DFT results

formula & symmetry & theory & result \\
\hline
C7H6CuMo2N4O7 & P-1 & r²SCAN+rVV10 & average Bader volume per Cu atom 10.6 Å3; average Bader volume per Mo atom 9.2 Å3; average Bader volume per C atom 9.4 Å3; average Bader volume per O atom 14.7 Å3; average Bader volume per N atom 11.5 Å3; average Bader volume per H atom 4.4 Å3 \\
HgBa2AsP & Cmc2_1 & r²SCAN+rVV10 & average Bader volume per Ba atom 28.9 Å3; average Bader volume per Hg atom 27.3 Å3; average Bader volume per As atom 36.0 Å3; average Bader volume per P atom 34.8 Å3 \\
VTi8Sb2 & Immm & DFT (r2SCAN) & average Bader volume per Ti atom 14.3 Å3; average Bader volume per V atom 18.6 Å3; average Bader volume per Sb atom 30.0 Å3 \\
ZrTiSi & P4/nmm & DFT (r2SCAN) & average Bader volume per Zr atom 15.9 Å3; average Bader volume per Ti atom 12.6 Å3; average Bader volume per Si atom 24.6 Å3 \\
MgRa2Sb2 & Ibam & r²SCAN+rVV10 & average Bader volume per Ra atom 36.6 Å3; average Bader volume per Mg atom 7.7 Å3; average Bader volume per Sb atom 59.3 Å3 \\
Ga3CuLa3 & C2/m & DFT (r2SCAN) & average Bader volume per La atom 25.5 Å3; average Bader volume per Cu atom 20.2 Å3; average Bader volume per Ga atom 26.8 Å3 \\
MnMoTa4 & P4/mmm & DFT (r2SCAN) & average Bader volume per Ta atom 16.5 Å3; average Bader volume per Mo atom 17.3 Å3; average Bader volume per Mn atom 14.5 Å3 \\
Mo4U2Rb6O21 & P-1 & DFT (r2SCAN) & average Bader volume per Rb atom 26.3 Å3; average Bader volume per U atom 14.3 Å3; average Bader volume per Mo atom 11.1 Å3; average Bader volume per O atom 17.4 Å3 \\
C23H29O4P & P1 & r²SCAN+rVV10 & average Bader volume per C atom 10.3 Å3; average Bader volume per H atom 7.0 Å3; average Bader volume per P atom 4.2 Å3; average Bader volume per O atom 16.3 Å3 \\
BaSrCd2F8 & I-4 & DFT (r2SCAN) & average Bader volume per Ba atom 22.9 Å3; average Bader volume per Sr atom 16.4 Å3; average Bader volume per Cd atom 14.9 Å3; average Bader volume per F atom 14.9 Å3 \\
IrRhCa2Si2 & Ibam & DFT (r2SCAN) & average Bader volume per Ca atom 15.0 Å3; average Bader volume per Rh atom 19.3 Å3; average Bader volume per Ir atom 22.8 Å3; average Bader volume per Si atom 22.7 Å3 \\
C12H13N3O6 & P2_1 & r²SCAN+rVV10 & average Bader volume per C atom 8.8 Å3; average Bader volume per H atom 5.0 Å3; average Bader volume per O atom 15.2 Å3; average Bader volume per N atom 10.5 Å3 \\